Simulation summary

1. As (No. 166): r²SCAN magnetization M 0.0 μB/atom
2. La2Ir2Sn (No. 15): r²SCAN magnetization M 0.0 μB/atom